{"formula": "near-interface Si dangling bond backed by three C, SiO2 on 4H-SiC(11-20)", "case": "0.8 Å into the 4H-SiC from interface 1, total charge +1, reaction: Si-H + H on an anion → bare Si + H2", "xc": "HSE06", "remark": "one path at one site in one model; the H2 is bound to the site; this method missed its lab check", "initial-state energy relative to the neutral dangling bond, gas-phase H2 and a hole at the 4H-SiC valence-band maximum [eV]": -2.64, "relative energy of the transition state, referenced to the neutral dangling bond, gas-phase H2 and a 4H-SiC VBM hole [eV]": -1.70, "reaction energy of the final state relative to neutral DB plus H2(g) plus a hole at E_VBM of 4H-SiC [eV]": -1.80}
{"formula": "clean p(2×2)-reconstructed Si0.5Ge0.5(100) surface with asymmetric dimers", "case": "N atom (bonded to 2 C and Si, and to Si of the surface) of intact adsorbed SiMe2(NMe2)2, adsorbed at a surface density of 0.82 × 10¹⁴ per cm²", "xc": "r²SCAN ΔSCF on r²SCAN+rVV10 geometries", "remark": "not checked against measurements; one random arrangement of the alloy; at best metastable, as a reacted form is lower", "N 1s CLS (ref.: N bonded to 2 C and 1 Si in BDMADMS gas) [eV]": 1.49, "initial-state N 1s binding-energy shift vs. N bound to 2 C and Si in gas-phase bis(dimethylamino)dimethylsilane [eV]": 3.69, "final-state (FS) component of the N 1s core-electron binding energy shift from N coordinated by 2 C and one Si in gas-phase bis(dimethylamino)dimethylsilane (BDMADMS) [eV]": -2.20}
{"formula": "the reaction HCOOH* → CHOH* + O* on Ru(10-15) precovered with 1.2 dmpd per nm²", "case": "1.69 nm² cell, dmpd: 2,4-dimethylpentadienyl", "xc": "RPBE//rev-vdW-DF2", "remark": "any barrier to entering the layer is left out", "E_TS − E(gas-phase reactant) [eV]": 0.38}
{"formula": "InGaZnO4", "sg": "P2/m", "case": "nearest-neighbor N_O–N_O pair, Ga and Zn ordered in rows, charge +2, spin 1, on the O site with 2 Ga and 2 Zn at a mean 1.99 Å and the O site with 3 In and 1 Zn at a mean 2.12 Å, about C1 symmetry, nucleus: Zn with 3 O at 1.96 to 2.00 Å and 1 N at 2.08 Å, 2.83 Å from the atom with the most spin", "xc": "r²SCAN on HSE06 geometries", "remark": "the ground state is unsure; the isotropic part lacks core polarization", "isotropic part of the zinc-67 hyperfine coupling [MHz]": 31.6, "axial component (A∥ − A_iso)/2 of the ⁶⁷Zn hyperfine tensor [MHz]": 2.77}